At the HSE06 hybrid DFT level, Na2NiO3 in C2/m shows a mean interatomic distance between nickel and its 6 nearest neighbouring atoms of 1.908 Å.

According to GGA-PBEsol, Ca2Sr6NiPd in Amm2 has a mean interatomic distance between nickel and its 6 nearest neighbouring atoms of 2.876 Å.

At the GGA-PBEsol level, Co3NiAg2Al15 in Cm shows a mean interatomic distance between nickel and its 6 nearest neighbouring atoms of 2.619 Å and a mean interatomic distance between silver and its 6 nearest neighbouring atoms of 2.669 Å.

According to GGA-PBEsol, La18Ir3Co2Ni in P-1 has a mean interatomic distance between nickel and its 6 nearest neighbouring atoms of 2.791 Å.

According to r2SCAN meta-GGA, Sc2IrNi2Pt in C2/m has a mean interatomic distance between nickel and its 6 nearest neighbouring atoms of 2.483 Å and a mean interatomic distance between platinum and its 6 nearest neighbouring atoms of 2.561 Å.

At the GGA-PBEsol level, Mn6CoNiP8 in Cm shows a mean interatomic distance between nickel and its 6 nearest neighbouring atoms of 2.303 Å and a mean interatomic distance between cobalt and its 6 nearest neighbouring atoms of 2.277 Å.

According to r2SCAN meta-GGA, NiMoAlB2 in C2/m has a mean interatomic distance between nickel and its 6 nearest neighbouring atoms of 2.305 Å and a mean interatomic distance between molybdenum and its 6 nearest neighbouring atoms of 2.304 Å.